crystal  symmetry  system  method  remark  result
gas-phase reaction SnFCl3 → SnFCl2 + Cl  -  -  PBE0-D3(BJ)  -  bond dissociation enthalpy, ΔH_298 342.9 kJ mol⁻¹; entropy change of the reaction at 298 K and 1 bar 146 J/(mol K)
amorphous InGaZnO4  -  O atom (neighbours Zn at 1.97 Å (which has 4 O), Zn at 1.98 Å (5 O), Zn at 1.98 Å (4 O), Zn at 2.02 Å (4 O); 3.22 Å from the defect) at an O vacancy holding one H (charge 0; as H on metal; the missing O was bonded to 2 Ga and 1 Zn; nearest metals Ga at 1.9 Å, Zn at 2.5 Å, Ga at 2.9 Å, Ga at 3.0 Å and In at 3.6 Å)  HSE06 on r2SCAN geometries  not checked against measurements; a learned potential made the glass; this form is never the stable one in HSE06  ¹⁷O isotropic hyperfine coupling constant -53.8 MHz; ¹⁷O hyperfine principal value (smallest in magnitude) -43.5 MHz; intermediate-magnitude principal value of the ¹⁷O hyperfine tensor -43.7 MHz; principal value of A(¹⁷O) with the largest magnitude -74.0 MHz
the reaction WBr5(g) → W(s) + 5/2 Br2(g)  -  -  rev-vdW-DF2  this method missed its lab check, putting depositions too far uphill  ΔE_elec of reaction 3.13 eV; Gibbs free energy of reaction at 200 °C and 1 bar partial pressure of each gas 2.22 eV; Gibbs free energy of reaction at 300 °C and 1 bar partial pressure of each gas 2.04 eV; Gibbs free energy of reaction at 400 °C and 1 bar partial pressure of each gas 1.87 eV
gaseous YMe2  -  name: dimethylyttrium  r2SCAN-D4//ωB97X-D3(BJ)  not checked against measurements  vertical ionization potential 5.80 eV; adiabatic IE 5.71 eV; electron affinity at the fixed neutral geometry 0.68 eV; adiabatic electron affinity 0.72 eV; anion VDE 0.72 eV
H⁻ + CHCHO⁺ (rearranged) ion-pair channel of gas-phase CH2CHO under electron impact  -  parent molecule: vinoxy radical  B2GP-PLYP-D3(BJ)//ωB97X-D3(BJ)  not checked against measurements  thermochemical reaction threshold ΔE(0 K) 10.41 eV
amorphous SiO2 with 4.1 OH per 100 Å² of surface  -  reaction O-[C3H9Si]* + MoO2Br2 → O-MoO2Br* + [C3H9Si]Br at a full inhibitor layer of (dimethylamino)trimethylsilane (bound by SiMe3(NMe2) + H* → SiC3H9* + C2H7N; 2.8 per nm²), less one molecule per cell,, 1.45 nm² periodic slab model  ωB97M-V//r2SCAN+rVV10  not checked against measurements; one patch of a glass that a learned potential made; the slab has a lower form  transition-state level, with the zero of energy at the separated reactants 0.93 eV; E_TS − E_IS, with the adsorbed state as initial state (IS) 1.50 eV; E(adsorbed products) − E(separated reactants) -0.39 eV; ΔE, separated reactants → separated products 0.32 eV
the gas-phase reaction Al2I6 → 2 AlI3  -  -  ωB97M(2)//PBE0-D3(BJ)  not checked against measurements  ΔH_diss(298 K) 101.2 kJ mol⁻¹
B-doped layered hexagonal Al0.67Sc0.33N (2.08% of cation sites, layers held flat)  -  stress-free, Al31Sc16BN48 SQS supercell, one configuration  r2SCAN+rVV10  -  effective number of nearest neighbors of N 4.2; average bond distance of N to its bonded neighbors 1.976 Å
Cu(111) (clean surface)  -  reaction Ru(tmm)(CO)3 → Ru(CO)3* + tmm* (Ru(tmm)(CO)3 = tricarbonyl(trimethylenemethane)ruthenium) at a full inhibitor layer of 1-octanethiol (bound by OctSH → C8H17S* + ½ H2; 6.1 per nm²), 1.48 nm² periodic slab model  r2SCAN+rVV10  not checked against measurements; from a constrained structure, not a true saddle; the inhibitors move aside, over an unknown barrier  transition-state level, with the zero of energy at the separated reactants 8.36 eV; E_TS − E_IS, with the adsorbed state as initial state (IS) 8.67 eV; ΔE‡ shift of the TS level by the inhibitor (inhibited − uninhibited, best site on each) 8.90 eV
β-Si3N4(0001) with surface densities of 6.0 nm⁻² for NH2 and 6.0 nm⁻² for NH  -  band of the rock of CH2 bonded to C and Si (mixed with the rock of CH3 bonded to C; the higher in wavenumber of 2 such; one mode per cell) at the reacting site after the step N-H* + Si(nPr)Cl3 → N-Si(nPr)Cl2* + HCl, slab model with a cell area of 1.5 nm²  r2SCAN+rVV10  such values missed their lab check in r2SCAN+rVV10; the product may have lower forms  harmonic vibrational frequency 813 cm-1
the gas-phase reaction Ge(NMe2)(OH)3 → Ge(NMe2)(OH)2 + OH  -  -  r2SCAN-D4//PBE0-D3(BJ)  not checked against measurements  bond dissociation enthalpy, ΔH_298 402.0 kJ mol⁻¹
MoOCl4 + SiH2Cl2 → MoH(O)Cl3 + SiHCl3 (gas-phase ligand exchange)  -  -  transition-state theory with Eckart tunneling on PBE0-D3(BJ)//ωB97X-D3(BJ)  not checked against measurements  log10 of the high-pressure-limit rate constant (cm³ molecule⁻¹ s⁻¹) at 100 °C -24.1; log10 of the high-pressure-limit rate constant (cm³ molecule⁻¹ s⁻¹) at 200 °C -22.2; log10 of the high-pressure-limit rate constant (cm³ molecule⁻¹ s⁻¹) at 300 °C -21.0; log10 of the high-pressure-limit rate constant (cm³ molecule⁻¹ s⁻¹) at 400 °C -20.1
CH3C(O)O* + O* -> CH2C(O)O* + OH* on Co (0001)  -  -  harmonic transition-state theory on r2SCAN+rVV10//rev-vdW-DF2  the same calculation in rev-vdW-DF2 missed its lab check on barriers  log10 of the forward rate constant in s⁻¹ at 200 °C, per site at unit coverages 2.6; log10 of the forward rate constant in s⁻¹ at 300 °C, per site at unit coverages 4.2; log10 of the forward rate constant in s⁻¹ at 400 °C, per site at unit coverages 5.3; log10 k_b (s⁻¹ per site, unit coverages) at 300 °C 7.7
HfO2  P21/c  baddeleyite form, lattice parameters a < b < c, monoclinic angle β = 100°, under (101)[010] shear stress only  PBEsol  not checked against measurements  engineering shear strain γ_m corresponding to the stress maximum 17.5 %
substrate-free TiO2 film (tetragonal rutile, P42/mnm) with (101) orientation and 6 layers of cations  -  (2×1) surface cell, 2 extra O in peroxide form per face per 50 Å²  r2SCAN+rVV10  not checked against measurements  layer-resolved ECoN averaged over both slab faces, cation layer 1 from the surface 5.3; layer-resolved ECoN averaged over both slab faces, cation layer 2 from the surface 5.7; layer-resolved ECoN averaged over both slab faces, cation layer 3 from the surface 5.9
wurtzite GaN  P63mc  Ir on Ga's site, net spin 0 μB at charge +2 and 1 μB at charge +1  HISS  -  mass-weighted lattice relaxation ΔQ between the +2 and +1 charge states 1.63 amu^½ Å; maximum atomic displacement between charge states +2 and +1 0.13 Å
Ir(111)-(2×2) with 0.25 ML of O in fcc sites  -  N atom (bonded to 2 C and Ta; N-C 1.45 to 1.46 Å, N-Ta 2.04 Å; one of 2 alike) of intact adsorbed Ta(NMe2)5, surface concentration Γ = 0.98 nm⁻²  r2SCAN+rVV10  at best metastable, as a reacted form is lower  height h above the top non-H atom of the adsorbate-free slab 3.1 Å
polar orthorhombic (Pca21) HfO2 with In on 3.12% of the cation sites and Nb on 3.12% of the cation sites  -  stress-free, one quasi-random Hf30InNbO64 cell, lowest unconstrained path found for polarization reversal in 32 formula units  PBEsol  not checked against measurements  ferroelectric switching barrier 59.0 meV per formula unit
Nb  Im-3m  In on Nb's site at the top of the slip by 1/2[1-11] on (110)  PBEsol on r2SCAN geometries  not checked against measurements  ΔE_seg (site adjacent to the fault plane, nearest position, negative = segregation favored) 0.051 eV
amorphous oxide of In and Zn in the atomic ratio 1:3  -  O atom (bonded to 4 Zn at 1.91 to 2.08 Å), melt-quench model no. 3, without defects  r²SCAN  such values missed their lab check; a learned potential made the glass  ¹⁷O QCC (C_Q) -1.84 MHz; electric-field-gradient (EFG) asymmetry η 0.39
reaction GeHF2Cl(g) + e⁻ → GeHF2⁻(g) + Cl(g)  -  -  ωB97M-V//ωB97X-D3(BJ)  not checked against measurements  thermochemical reaction threshold ΔE(0 K) 1.43 eV
V(NEtMe)4 adsorbed on hydroxylated α-Al2O3(0001), with 15.3 bridging OH per nm²  -  0.73 intact molecules per nm²  HSE06-D3//r2SCAN+rVV10  not checked against measurements  E_slab+ads − E_slab − E_ads,free -1.10 eV
clean GaAs(001)-(2×4)β2  -  reaction Ga(C2H5)3(g) → Ga(C2H5)2* + C2H5* (dissociative adsorption) at the two atoms of one dimer (bare As and bare As), top dimer, 2.55 nm² surface cell  rev-vdW-DF2//r2SCAN+rVV10  not checked against measurements  adsorption energy prior to reaction, negative for binding -0.75 eV; overall reaction energy, from the separated reactants to the product -1.37 eV
the reaction SiCl2I2* → SiClI2* + Cl* on Ni/Si-terminated NiSi(111)  -  -  harmonic transition-state theory on r2SCAN+rVV10//rev-vdW-DF2  the same calculation in rev-vdW-DF2 missed its lab check on barriers; a lower path, on which other bonds change too, may exist; only an estimate, as no saddle converged  log₁₀ of the forward rate constant k_f (s⁻¹) at 200 °C 6.8; log₁₀ of the forward rate constant k_f (s⁻¹) at 300 °C 7.8; log₁₀ of the forward rate constant k_f (s⁻¹) at 400 °C 8.4; log10 k_b (s⁻¹ per site, unit coverages) at 300 °C -8.7; log10 of the reaction probability per incident gas molecule at 300 °C -3.6